Simulation summary

CaGeN (space group P4/nmm) (+2% [001] uniaxial strain) was studied in mTASK, where its electronic density of states near the Fermi level (within about 0.2 eV) equals 0.150 states/eV per atom.